Relaxed structures from a DFT study of these cases:
- N on Si's site with added H near the interface of nitrided SiO2 on Si(001)
- N on Si's site near the interface of nitrided SiO2 on Si(001)

They can include metastable forms and reference structures, such as a clean host or a free molecule. Learned potentials proposed many of the starting structures, and made any amorphous part.

A periodic cell (H6N10O79Si168, charge +1, net moment 1 μB), relaxed in r2SCAN:
263
Lattice="12.1738 0 0 0 12.1738 0 0.1774 0.0424 29.7856" pbc="T T T"
O 0.768 5.777 0.134
O 4.871 9.845 0.178
O 7.225 2.59 0.313
Si 10.705 11.723 0.336
Si 1.62 0.289 0.364
Si 8.774 3.049 0.552
Si 4.051 5.384 0.556
Si 10.78 7.88 0.593
Si 6.369 10.363 0.616
Si 5.79 1.911 0.663
O 1.304 3.421 0.655
Si 8.501 6.999 0.732
Si 3.424 9.276 0.73
Si 0.095 6.347 1.558
Si 9.808 1.265 1.737
Si 1.43 2.209 1.747
Si 10.962 9.877 1.809
Si 4.872 3.664 1.907
Si 8.631 4.966 1.885
Si 3.777 7.29 1.884
Si 7.368 8.65 1.915
Si 6.12 0.038 2.007
Si 2.434 10.942 1.972
Si 11.663 1.843 3.103
Si 10.582 5.444 3.089
Si 1.859 6.758 3.129
Si 8.045 0.624 3.222
Si 6.76 4.328 3.2
Si 3.097 2.969 3.256
Si 5.579 7.92 3.253
Si 9.191 9.294 3.253
Si 0.612 10.307 3.252
Si 4.261 11.641 3.309
Si 9.886 7.333 4.447
Si 0.056 0.032 4.54
Si 7.405 2.486 4.539
Si 11.086 3.654 4.521
Si 2.453 4.886 4.49
Si 6.176 6.109 4.61
Si 1.277 8.511 4.592
Si 4.929 9.762 4.584
Si 3.721 1.248 4.697
Si 8.612 11.043 4.671
Si 5.597 1.873 5.949
Si 9.244 3.085 5.891
Si 0.687 4.285 5.921
Si 4.294 5.491 5.886
Si 8.062 6.727 5.873
Si 11.628 7.924 5.928
Si 3.111 9.14 5.935
Si 1.856 0.626 5.966
Si 6.764 10.383 5.953
Si 10.458 11.631 5.987
Si 6.177 0.04 7.301
Si 9.841 1.297 7.318
Si 1.286 2.481 7.304
Si 4.94 3.698 7.287
Si 8.654 4.915 7.26
Si 0.078 6.111 7.29
Si 3.721 7.307 7.281
Si 7.432 8.535 7.27
Si 11.05 9.758 7.3
Si 2.495 10.96 7.297
Si 8.01 0.639 8.648
Si 6.805 4.309 8.597
Si 5.577 7.925 8.605
Si 4.332 11.608 8.624
Si 11.66 1.91 8.701
Si 3.111 3.082 8.664
Si 10.449 5.525 8.672
Si 1.901 6.717 8.663
Si 9.241 9.14 8.68
Si 0.692 10.342 8.678
Si 4.956 9.766 9.95
Si 0.082 0.025 9.989
Si 3.705 1.238 9.996
Si 7.394 2.483 9.969
Si 2.536 4.921 10.049
Si 6.233 6.129 9.974
Si 8.606 10.976 10.003
Si 11.085 3.76 10.073
Si 9.873 7.322 10.086
Si 1.296 8.517 10.06
Si 5.543 1.878 11.301
Si 9.225 3.098 11.331
Si 4.419 5.534 11.344
Si 6.753 10.363 11.332
Si 10.442 11.578 11.339
Si 1.89 0.601 11.371
Si 8.01 6.73 11.407
Si 3.14 9.179 11.353
Si 0.748 4.354 11.497
Si 11.7 7.917 11.522
Si 6.098 0.034 12.623
Si 9.848 1.256 12.631
Si 4.004 7.441 12.627
Si 1.315 2.431 12.725
Si 4.995 3.701 12.687
Si 8.606 4.873 12.737
Si 7.377 8.573 12.742
Si 11.006 9.791 12.772
Si 2.444 10.939 12.761
Si 0.119 6.118 13.018
H 2.224 6.93 13.836
Si 7.965 0.665 13.86
Si 3.128 3.206 14.007
Si 4.269 11.654 14.025
Si 11.662 1.762 14.051
Si 6.792 4.251 14.111
Si 9.173 9.19 14.115
Si 10.389 5.391 14.185
Si 5.612 8.023 14.224
Si 0.643 10.246 14.192
N 1.419 6.59 14.425
Si 2.296 5.057 15.294
Si 8.498 11.128 15.317
Si 3.737 1.342 15.381
Si 7.4 2.355 15.371
Si 9.724 7.271 15.394
Si 10.993 3.506 15.498
Si 6.136 6.032 15.48
Si 1.114 8.251 15.529
Si 4.912 9.951 15.532
Si 12.198 12.153 15.555
Si 5.731 1.312 16.64
Si 1.856 0.947 16.725
Si 9.34 2.369 16.701
Si 0.79 3.902 16.698
Si 4.101 5.858 16.651
Si 7.872 6.968 16.746
Si 3.151 8.873 16.746
Si 6.581 11.244 16.715
Si 10.1 12.138 16.707
Si 11.342 7.987 16.896
H 10.929 9.416 16.856
O 3.825 7.416 17.015
O 7.212 8.494 17.012
O 1.4 2.462 17.22
H 5.577 1.881 18.004
O 0.646 4.903 17.969
O 2.316 12.18 17.993
O 9.018 3.194 18.122
O 4.072 5.123 18.113
N 9.928 11.296 18.245
N 2.941 9.479 18.382
O 0.384 10.496 18.365
N 7.146 10.804 18.366
Si 6.995 9.099 18.521
Si 1.927 10.814 18.793
Si 8.372 6.686 19.036
O 5.516 8.726 19.008
Si 8.449 11.645 19.112
Si 11.179 10.571 19.219
O 8.182 1.076 19.29
Si 11.158 7.452 19.272
O 8.089 8.281 19.418
Si 8.36 2.68 19.52
O 7.102 5.832 19.528
Si 0.787 5.204 19.555
Si 4.007 8.713 19.556
Si 3.742 5.553 19.661
N 9.908 6.201 19.689
O 0.393 6.775 19.754
O 6.879 3.272 19.864
O 3.644 7.159 19.852
O 2.292 4.937 20.061
N 10.955 9.011 20.059
O 11.832 4.321 20.299
O 1.948 11.044 20.387
O 11.311 11.704 20.39
Si 6.503 4.713 20.521
O 4.899 4.896 20.584
O 8.74 11.133 20.626
Si 10.319 4.785 20.721
N 9.355 3.288 20.812
O 3.978 9.58 20.926
Si 10.067 11.666 21.436
Si 2.888 10.567 21.619
Si 10.722 9.005 21.805
O 7.281 4.977 21.919
O 9.802 0.89 22.099
O 9.408 8.182 22.245
Si 9.278 2.39 22.329
O 10.451 5.335 22.258
O 3.477 11.917 22.276
O 10.48 10.49 22.435
O 12.019 8.451 22.601
O 2.127 9.711 22.741
O 7.813 2.225 23.036
O 5.83 0.477 23.089
O 10.352 3.004 23.351
Si 7.012 5.635 23.375
Si 10.962 4.483 23.549
O 5.414 5.527 23.456
O 7.406 7.201 23.52
Si 4.286 0.297 23.551
O 0.396 4.437 23.614
Si 0.934 9.096 23.621
Si 8.716 8.146 23.725
Si 6.966 1.206 23.993
O 2.871 5.241 24.006
O 3.835 1.755 24.14
O 8.378 9.631 24.309
O 7.769 4.769 24.518
O 7.914 0.06 24.572
Si 4.348 5.424 24.637
O 1.437 7.905 24.589
O 0.36 10.26 24.572
Si 1.55 4.638 24.721
H 9.627 7.496 24.66
O 4.111 11.382 24.737
O 10.346 5.034 24.931
O 10.281 11.434 25.083
O 6.164 1.936 25.237
Si 8.726 10.979 25.158
Si 4.607 2.444 25.424
O 1.863 3.291 25.55
O 4.645 4.066 25.471
O 4.506 6.773 25.514
Si 8.94 4.63 25.641
Si 11.656 10.913 25.745
O 1.077 5.651 25.866
O 5.331 9.382 25.884
Si 0.889 7.227 25.956
Si 4.335 10.648 26.144
O 9.024 3.13 26.247
O 11.491 7.456 26.204
Si 5.243 7.859 26.468
O 0.349 12.055 26.485
O 2.958 10.008 26.734
O 8.362 10.751 26.715
O 6.725 7.372 26.81
N 3.761 2.038 26.891
O 8.667 5.637 26.853
O 11.25 9.886 26.92
Si 2.282 2.931 27.076
O 1.68 7.78 27.238
O 9.209 8.184 27.247
O 4.85 11.746 27.239
Si 10.805 8.401 27.316
O 10.791 1.488 27.472
Si 8.132 7.008 27.49
Si 9.384 2.261 27.577
O 1.147 2.024 27.744
Si 2.849 8.737 27.745
Si 12.238 0.845 27.759
N 8.226 1.042 27.85
H 7.26 1.332 27.76
O 4.278 7.954 27.77
Si 4.209 0.843 28.041
O 2.345 4.243 28.052
Si 8.441 11.544 28.125
O 9.534 3.311 28.825
O 11.342 8.077 28.793
O 9.86 11.332 28.907
O 2.949 0.405 28.967
O 5.343 1.479 29.009
O 7.296 10.848 29.032
O 7.936 6.799 29.068
H 5.143 5.627 29.187
N 0.214 0.107 29.344
O 2.554 9.179 29.259
Si 2.108 4.703 29.605

A periodic cell (H6N10O79Si168, charge +2), relaxed in r2SCAN:
263
Lattice="12.1738 0 0 0 12.1738 0 0.1774 0.0424 29.7856" pbc="T T T"
O 0.757 5.743 0.151
O 4.872 9.827 0.177
O 7.23 2.553 0.336
Si 10.7 11.716 0.321
Si 1.619 0.264 0.36
Si 8.773 3.035 0.543
Si 4.048 5.364 0.549
O 1.319 3.382 0.647
Si 10.778 7.857 0.586
Si 6.367 10.358 0.6
Si 5.788 1.889 0.667
Si 8.495 6.972 0.715
Si 3.421 9.256 0.709
Si 0.087 6.323 1.566
Si 9.808 1.248 1.744
Si 1.427 2.189 1.757
Si 10.945 9.857 1.805
Si 4.87 3.651 1.916
Si 8.618 4.944 1.896
Si 3.768 7.267 1.885
Si 7.359 8.624 1.899
Si 6.11 0.015 2.024
Si 2.43 10.914 1.973
Si 11.657 1.82 3.107
Si 10.567 5.42 3.093
Si 1.849 6.736 3.128
Si 8.043 0.596 3.217
Si 6.753 4.296 3.208
Si 5.571 7.9 3.241
Si 9.174 9.264 3.242
Si 0.6 10.281 3.237
Si 3.1 2.945 3.258
Si 4.252 11.609 3.311
Si 11.068 3.63 4.532
Si 2.443 4.863 4.495
Si 9.866 7.303 4.456
Si 0.047 12.175 4.538
Si 7.393 2.447 4.555
Si 6.165 6.085 4.609
Si 1.264 8.484 4.593
Si 4.922 9.728 4.593
Si 3.715 1.222 4.7
Si 8.592 11.005 4.67
Si 9.225 3.057 5.903
Si 0.674 4.255 5.918
Si 4.286 5.463 5.883
Si 8.039 6.7 5.882
Si 11.613 7.898 5.923
Si 3.099 9.107 5.934
Si 1.85 0.588 5.954
Si 5.592 1.814 5.964
Si 6.751 10.349 5.964
Si 10.443 11.589 5.967
Si 9.823 1.245 7.301
Si 1.273 2.436 7.29
Si 4.94 3.659 7.272
Si 8.62 4.891 7.281
Si 0.061 6.08 7.287
Si 3.71 7.273 7.286
Si 7.407 8.502 7.293
Si 11.03 9.726 7.296
Si 2.488 10.929 7.296
Si 6.152 12.153 7.342
Si 8.004 0.602 8.649
Si 3.117 3.02 8.62
Si 6.767 4.286 8.624
Si 5.55 7.888 8.633
Si 11.638 1.853 8.668
Si 10.427 5.502 8.669
Si 1.886 6.681 8.652
Si 9.227 9.11 8.681
Si 0.678 10.321 8.655
Si 4.304 11.522 8.676
Si 3.704 1.198 9.992
Si 7.401 2.452 9.964
Si 11.055 3.694 10.02
Si 2.54 4.847 9.986
Si 6.182 6.103 10.027
Si 1.267 8.498 10.026
Si 4.888 9.665 10.046
Si 8.585 10.938 10.012
Si 0.069 12.162 9.982
Si 9.85 7.301 10.094
Si 5.564 1.82 11.28
Si 9.219 3.088 11.333
Si 6.73 10.312 11.343
Si 10.429 11.547 11.338
Si 1.889 0.554 11.356
Si 0.748 4.232 11.368
Si 4.349 5.458 11.372
Si 7.992 6.702 11.419
Si 11.704 7.896 11.492
Si 3.037 9.034 11.46
Si 9.856 1.248 12.619
Si 6.106 12.166 12.627
Si 1.348 2.395 12.704
Si 5.064 3.639 12.662
Si 8.689 4.891 12.76
Si 0.322 6.04 12.809
Si 3.57 7.148 12.838
Si 7.275 8.512 12.759
Si 10.979 9.763 12.778
Si 2.42 10.907 12.767
N 1.998 6.358 13.793
Si 7.974 0.664 13.855
Si 11.652 1.852 14.03
Si 3.227 3.073 13.971
Si 4.273 11.588 14.017
Si 6.83 4.27 14.114
Si 10.561 5.471 14.14
Si 9.115 9.177 14.109
Si 5.445 7.928 14.213
Si 0.571 10.436 14.206
H 1.719 7.162 14.429
Si 2.493 4.99 15.098
Si 8.531 11.14 15.315
Si 3.77 1.258 15.373
Si 7.419 2.366 15.357
Si 9.804 7.306 15.373
Si 11.028 3.586 15.488
Si 6.161 6.047 15.505
Si 4.931 9.919 15.534
Si 12.168 0.132 15.561
Si 1.036 8.809 15.79
Si 5.76 1.303 16.624
Si 0.882 3.991 16.59
Si 4.102 5.921 16.63
Si 10.102 0.03 16.724
Si 1.877 1.001 16.73
Si 9.356 2.43 16.688
Si 7.929 6.993 16.72
Si 6.612 11.241 16.694
Si 3.148 8.994 16.813
O 3.669 7.453 16.958
Si 11.27 8.175 16.96
O 7.248 8.511 16.995
H 10.531 9.469 17.023
O 1.505 2.563 17.144
O 0.781 5.016 17.849
O 2.287 0.081 18.028
H 5.574 1.87 17.985
O 9.007 3.236 18.109
O 4.057 5.194 18.09
N 7.175 10.82 18.348
N 9.952 11.392 18.275
O 0.396 10.544 18.415
Si 7.023 9.117 18.508
N 3.001 9.573 18.451
Si 1.939 10.88 18.838
Si 8.387 6.706 19.017
O 5.541 8.75 18.997
Si 8.45 11.69 19.116
O 8.156 1.115 19.281
Si 11.144 7.506 19.277
Si 11.183 10.622 19.254
O 8.11 8.299 19.407
Si 8.353 2.715 19.509
Si 0.807 5.258 19.457
O 7.104 5.856 19.482
Si 3.742 5.613 19.647
Si 4.049 8.772 19.601
N 9.914 6.232 19.678
O 0.389 6.816 19.704
O 6.875 3.308 19.857
O 3.662 7.218 19.861
O 2.289 4.997 20.034
O 11.833 4.336 20.129
N 10.944 9.056 20.084
O 1.966 11.093 20.433
O 11.311 11.735 20.44
Si 6.503 4.757 20.497
O 4.901 4.946 20.56
O 8.73 11.167 20.626
Si 10.353 4.796 20.662
N 9.365 3.313 20.792
O 4.027 9.628 20.977
Si 10.047 11.691 21.46
Si 2.912 10.602 21.654
Si 10.713 9.034 21.826
O 7.293 5.034 21.887
O 9.769 0.915 22.113
O 10.55 5.335 22.195
Si 9.272 2.426 22.317
O 9.415 8.184 22.269
O 3.487 11.957 22.307
O 10.441 10.511 22.464
O 12.025 8.49 22.602
O 2.15 9.732 22.766
O 7.809 2.276 23.038
O 5.85 0.503 23.109
O 10.356 3.028 23.334
Si 7.021 5.653 23.359
Si 11.005 4.492 23.508
O 5.429 5.489 23.458
O 7.381 7.226 23.521
Si 4.307 0.328 23.573
O 0.435 4.406 23.596
Si 0.947 9.109 23.625
Si 8.694 8.168 23.733
Si 6.986 1.243 24
O 2.891 5.235 24.021
O 3.86 1.786 24.163
O 8.352 9.659 24.302
O 7.806 4.793 24.49
O 7.948 0.105 24.576
Si 4.368 5.423 24.644
O 1.439 7.9 24.578
O 0.372 10.257 24.594
Si 1.566 4.626 24.717
H 9.584 7.523 24.693
O 4.133 11.408 24.756
O 10.383 5.068 24.881
O 10.285 11.423 25.109
Si 8.722 10.997 25.154
O 6.19 1.96 25.261
Si 4.631 2.464 25.448
O 4.658 4.085 25.517
O 4.533 6.789 25.492
O 1.871 3.283 25.558
Si 8.985 4.657 25.601
Si 11.664 10.908 25.761
O 1.063 5.641 25.85
Si 0.889 7.218 25.94
O 5.351 9.391 25.888
Si 4.348 10.649 26.147
O 9.07 3.16 26.225
O 11.494 7.465 26.202
Si 5.265 7.864 26.458
O 0.353 12.061 26.492
O 2.969 10.001 26.726
O 8.337 10.759 26.708
O 8.717 5.661 26.819
O 6.744 7.375 26.809
N 3.775 2.038 26.908
O 11.273 9.892 26.954
Si 2.293 2.927 27.079
O 1.691 7.76 27.223
O 9.221 8.203 27.285
Si 10.821 8.402 27.324
O 4.857 11.734 27.26
O 10.807 1.511 27.494
Si 8.154 7.007 27.477
H 7.276 1.34 27.613
Si 9.397 2.282 27.554
Si 2.859 8.721 27.723
Si 12.247 0.851 27.759
N 8.231 1.063 27.808
O 1.169 2.016 27.764
O 4.292 7.946 27.76
Si 4.209 0.834 28.045
O 2.344 4.244 28.051
Si 8.431 11.566 28.105
O 9.52 3.319 28.821
O 11.366 8.053 28.797
O 9.848 11.357 28.896
O 2.952 0.388 28.977
O 5.338 1.465 29.025
O 7.293 10.879 29.035
O 7.947 6.753 29.053
H 5.147 5.609 29.187
O 2.557 9.159 29.243
N 0.214 0.099 29.35
Si 2.104 4.681 29.605

A periodic cell (H6N10O79Si168, charge +2), relaxed in r2SCAN:
263
Lattice="12.1738 0 0 0 12.1738 0 0.1774 0.0424 29.7856" pbc="T T T"
O 0.765 5.768 0.138
O 4.87 9.84 0.183
O 7.223 2.581 0.323
Si 10.703 11.722 0.328
Si 1.618 0.28 0.356
Si 8.771 3.046 0.545
Si 4.047 5.381 0.549
Si 10.779 7.876 0.589
Si 6.367 10.363 0.609
Si 5.785 1.906 0.657
O 1.304 3.41 0.651
Si 8.498 6.994 0.727
Si 3.42 9.273 0.722
Si 0.095 6.343 1.556
Si 9.808 1.264 1.739
Si 1.426 2.204 1.748
Si 10.957 9.873 1.809
Si 4.869 3.663 1.905
Si 8.626 4.96 1.889
Si 3.774 7.284 1.883
Si 7.367 8.646 1.913
Si 6.115 0.036 2.011
Si 2.432 10.938 1.973
Si 11.659 1.84 3.104
Si 10.576 5.444 3.088
Si 1.854 6.758 3.127
Si 8.042 0.623 3.218
Si 6.753 4.325 3.197
Si 5.574 7.921 3.247
Si 0.606 10.31 3.248
Si 3.095 2.967 3.253
Si 9.185 9.294 3.252
Si 4.257 11.639 3.309
Si 9.882 7.332 4.449
Si 0.05 0.031 4.544
Si 7.397 2.482 4.544
Si 11.079 3.655 4.524
Si 2.449 4.883 4.489
Si 6.173 6.107 4.607
Si 1.273 8.511 4.59
Si 4.926 9.759 4.583
Si 3.713 1.247 4.697
Si 8.607 11.043 4.673
Si 9.237 3.082 5.891
Si 0.682 4.285 5.919
Si 4.29 5.491 5.88
Si 8.056 6.725 5.872
Si 11.622 7.928 5.927
Si 3.105 9.141 5.933
Si 1.849 0.626 5.967
Si 5.589 1.87 5.951
Si 6.757 10.383 5.953
Si 10.452 11.631 5.987
Si 6.171 0.035 7.307
Si 9.838 1.297 7.32
Si 1.28 2.48 7.305
Si 4.934 3.698 7.284
Si 8.648 4.918 7.265
Si 0.075 6.111 7.287
Si 3.715 7.306 7.275
Si 7.431 8.537 7.267
Si 11.046 9.758 7.303
Si 2.489 10.96 7.296
Si 8.005 0.642 8.647
Si 6.796 4.302 8.598
Si 5.568 7.924 8.601
Si 4.32 11.61 8.629
Si 11.656 1.91 8.701
Si 3.108 3.084 8.66
Si 10.446 5.525 8.671
Si 1.897 6.721 8.659
Si 9.233 9.141 8.683
Si 0.686 10.347 8.679
Si 4.964 9.764 9.948
Si 0.079 0.027 9.993
Si 3.702 1.243 9.998
Si 7.394 2.483 9.972
Si 2.529 4.923 10.041
Si 6.239 6.139 9.97
Si 8.607 10.981 10.003
Si 11.084 3.761 10.073
Si 9.874 7.324 10.083
Si 1.29 8.517 10.056
Si 5.544 1.876 11.3
Si 9.226 3.099 11.333
Si 4.413 5.519 11.348
Si 6.751 10.369 11.334
Si 10.439 11.581 11.343
Si 1.888 0.603 11.371
Si 8.011 6.726 11.41
Si 3.126 9.181 11.363
Si 0.751 4.35 11.495
Si 11.696 7.921 11.523
Si 6.099 0.038 12.629
Si 9.85 1.259 12.635
Si 4.11 7.471 12.567
Si 1.316 2.43 12.728
Si 5.005 3.694 12.694
Si 8.612 4.872 12.74
Si 7.382 8.577 12.729
Si 11 9.793 12.772
Si 2.443 10.948 12.769
Si 0.122 6.119 13.012
H 2.225 6.943 13.831
Si 7.968 0.667 13.862
Si 3.132 3.203 14.006
Si 4.272 11.659 14.03
Si 11.664 1.766 14.056
Si 6.8 4.25 14.116
Si 9.168 9.192 14.13
Si 10.394 5.395 14.186
Si 0.635 10.254 14.196
Si 5.612 8.024 14.252
N 1.435 6.599 14.41
Si 2.314 5.058 15.287
Si 8.5 11.136 15.323
Si 3.741 1.345 15.388
Si 7.408 2.355 15.377
Si 9.735 7.273 15.399
Si 11.002 3.512 15.5
Si 6.152 6.027 15.49
Si 1.12 8.266 15.53
Si 4.916 9.965 15.543
Si 12.2 12.16 15.56
Si 5.736 1.319 16.647
Si 1.86 0.949 16.732
Si 9.348 2.374 16.708
Si 0.803 3.909 16.699
Si 4.109 5.861 16.657
Si 6.587 11.251 16.726
Si 10.105 12.141 16.717
Si 7.884 6.972 16.756
Si 3.156 8.878 16.755
H 10.931 9.42 16.847
Si 11.352 7.993 16.903
O 3.829 7.42 17.005
O 7.214 8.495 17.012
O 1.406 2.467 17.219
H 5.578 1.892 18.009
O 0.661 4.915 17.962
O 2.318 12.179 17.994
O 9.019 3.199 18.123
O 4.073 5.125 18.112
N 9.931 11.295 18.248
N 2.943 9.481 18.384
O 0.385 10.497 18.365
N 7.149 10.804 18.37
Si 6.995 9.099 18.525
Si 1.926 10.815 18.798
Si 8.375 6.687 19.047
O 5.514 8.728 19.002
Si 8.452 11.647 19.119
Si 11.182 10.572 19.226
O 8.186 1.078 19.282
Si 11.161 7.453 19.282
O 8.089 8.282 19.422
Si 8.362 2.681 19.524
O 7.102 5.829 19.522
Si 0.791 5.206 19.554
Si 4.009 8.713 19.563
Si 3.744 5.553 19.666
N 9.912 6.203 19.691
O 0.397 6.776 19.755
O 3.644 7.159 19.849
O 6.88 3.271 19.862
O 2.294 4.934 20.06
N 10.956 9.012 20.062
O 11.832 4.318 20.284
O 1.947 11.042 20.39
O 11.313 11.706 20.393
Si 6.505 4.712 20.522
O 4.901 4.896 20.583
O 8.743 11.136 20.63
Si 10.323 4.782 20.721
N 9.357 3.288 20.813
O 3.979 9.581 20.93
Si 10.071 11.668 21.443
Si 2.887 10.567 21.624
Si 10.722 9.004 21.812
O 7.284 4.981 21.915
O 9.805 0.893 22.102
O 9.406 8.182 22.246
Si 9.277 2.391 22.332
O 10.46 5.335 22.254
O 3.476 11.918 22.276
O 10.483 10.49 22.439
O 12.019 8.447 22.603
O 2.126 9.709 22.743
O 7.81 2.225 23.033
O 5.83 0.473 23.091
O 10.347 3.008 23.355
Si 7.011 5.635 23.374
Si 10.965 4.484 23.548
O 5.413 5.519 23.455
O 7.4 7.201 23.518
Si 4.285 0.298 23.551
O 0.399 4.431 23.612
Si 0.935 9.09 23.623
Si 8.711 8.146 23.724
Si 6.965 1.205 23.992
O 2.871 5.239 24.009
O 3.837 1.758 24.139
O 8.372 9.632 24.306
O 7.772 4.769 24.514
O 7.918 0.064 24.573
Si 4.348 5.42 24.637
O 1.441 7.897 24.587
O 0.36 10.248 24.579
Si 1.549 4.634 24.72
H 9.619 7.497 24.663
O 4.106 11.385 24.739
O 10.35 5.041 24.928
O 10.28 11.428 25.086
O 6.166 1.935 25.239
Si 8.724 10.978 25.155
Si 4.609 2.444 25.423
O 1.86 3.286 25.549
O 4.644 4.065 25.476
O 4.509 6.77 25.514
Si 8.944 4.634 25.635
Si 11.655 10.907 25.747
O 1.07 5.644 25.866
O 5.327 9.38 25.88
Si 0.889 7.221 25.953
Si 4.331 10.645 26.14
O 9.03 3.133 26.242
O 11.491 7.46 26.202
Si 5.243 7.858 26.466
O 0.348 12.054 26.483
O 2.955 10.007 26.733
O 8.355 10.747 26.713
O 6.725 7.377 26.815
N 3.761 2.033 26.89
O 8.667 5.637 26.85
O 11.249 9.89 26.931
Si 2.283 2.926 27.071
O 1.679 7.772 27.238
O 4.85 11.738 27.241
O 9.211 8.183 27.259
Si 10.806 8.401 27.316
O 10.793 1.491 27.481
Si 8.132 7.005 27.488
Si 9.385 2.262 27.569
H 7.263 1.326 27.688
O 1.153 2.018 27.75
Si 2.847 8.733 27.739
Si 12.239 0.844 27.753
N 8.224 1.044 27.837
O 4.278 7.954 27.77
Si 4.207 0.837 28.035
O 2.344 4.239 28.049
Si 8.436 11.547 28.116
O 9.529 3.31 28.823
O 11.347 8.074 28.794
O 9.852 11.34 28.908
O 2.951 0.397 28.969
O 5.338 1.474 29.01
O 7.293 10.853 29.031
O 7.934 6.788 29.068
H 5.145 5.628 29.186
N 0.213 0.102 29.344
O 2.551 9.174 29.256
Si 2.104 4.695 29.6
